According to DFT (r2SCAN), RaBaHf$_2$O$_6$ (radium barium hafnium oxide) (space group P4/mmm, tetragonal) has a ΔH$_f$ of -3.61 eV atom⁻¹.
At the DFT (r2SCAN) level, NpSi (neptunium silicide) (space group Pnma, orthorhombic) shows a ΔH$_f$ of -0.62 eV atom⁻¹.
At the crystal optics for second-harmonic generation (r2SCAN+rVV10's bands, shifted to HSE06's gap) level, Li3AlS3 (space group C2) (wavelength: 2090) shows a birefringent walk-off at the best phase-matching orientation for a 2090 nm pump of 1.3 degrees, an optical birefringence at 2090 nm of 0.043 and a shortest wavelength generated by phase-matched frequency doubling of 556 nm.
At the DFT (r2SCAN) level, rubidium niobate (RbNbO$_3$) (space group Pbcm, orthorhombic) shows a total magnetic moment per atom of 0.00 μ_B/atom.
At the DFT (r2SCAN) level, K$_2$SrHfO$_4$ (potassium strontium hafnium oxide) (space group P2/c, monoclinic) shows a theoretical density of 5.28 g cm⁻³, a formation energy with respect to competing phases of -16 meV/atom and an energy of cohesion of 5.46 eV atom⁻¹.
At the r2SCAN+U+rVV10 level, vanadium(II) fluoride (VF$_2$) (space group Pbcn, orthorhombic) shows a maximum local magnetic moment of 2.27 Bohr magnetons, a J$_s$ of 0.00 T and a magnetic energy difference ΔE = E$_{other}$ − E$_{FM}$ (lowest-energy other order) of -13.1 meV per magnetic atom.
According to DFT (r2SCAN), Mg3ZrAu4 (space group Im-3m) has a bulk modulus K of 107 GPa.
According to hybrid DFT (HSE06), lithium hexafluoroniobate (LiNbF$_6$) (space group R-3, rhombohedral) has a calculated E$_{gap}$ of 7.61 eV.